DFT results

Q: What does r²SCAN give for the (100) facet of Ga1 In1 N2 in P-4m2, no. 115?
A: The surface formation energy is 1.71 J/m^2.

Task: estimate the r²SCAN result for the (10-13) surface of InGaTe2 in P63mc (remark: may be polar).
Answer: surface formation energy 0.43 J/m^2

Task: estimate the r²SCAN result for the (10-11) facet of Ru7 Ta1 Ti6 in R-3, no. 148.
Answer: surface formation energy 2.94 J/m^2

Q: What does r²SCAN give for the (001) facet of Ag1 Nb3 O28 Re1 Y11 in P1, no. 1?
A: The surface formation energy is 1.06 J/m^2.

Task: estimate the r²SCAN result for the (01-12) surface of LaYO3 in R-3.
Answer: surface formation energy 1.01 J/m^2

Q: What does r2SCAN+D4 give for the (01-12) facet of I2 Sc1 in P-3m1, no. 164 (remark: perhaps lowered by a distortion)?
A: The surface formation energy is 0.15 J/m^2.

Task: estimate the r2SCAN+rVV10 result for the (001) facet of In5 Se4 Te4 in P2/m, no. 10.
Answer: surface formation energy 0.13 J/m^2

Q: What does r²SCAN give for the (102) facet of L10 FePt in P4/mmm, no. 123?
A: The surface formation energy is 2.24 J/m^2.

Q: What does r2SCAN+rVV10 give for the (100) facet of La1 Se3 Y1 in Pnma, no. 62?
A: The surface formation energy is 0.83 J/m^2.

Q: What does r²SCAN give for the (221) facet of Al4 Ge1 P3 in P-43m, no. 215?
A: The surface formation energy is 0.80 J/m^2.

Task: estimate the r²SCAN result for the (100) facet of C1 Ga1 Y3 in Pnma, no. 62 (remark: perhaps lowered by a distortion).
Answer: surface formation energy 1.24 J/m^2

Task: estimate the r²SCAN result for the (11-23) surface of LiBa2Ag16 in R3m.
Answer: surface formation energy 0.81 J/m^2

Task: estimate the r2SCAN+rVV10 result for the (114) facet of In1 Mg2 N4 V1 in I-42m, no. 121.
Answer: surface formation energy 2.17 J/m^2

Q: What does r²SCAN give for the (20-1) facet of C5 Ge1 Si4 in P21, no. 4?
A: The surface formation energy is 2.49 J/m^2.

Task: estimate the r2SCAN+rVV10 result for the (01-12) facet of Br1 Cs2 Cu3 O2 in P-3m1, no. 164 (remark: may be polar).
Answer: surface formation energy 0.52 J/m^2

Task: estimate the r²SCAN result for the (111) facet of Er2 Ga3 Pt9 in C2/c, no. 15.
Answer: surface formation energy 1.69 J/m^2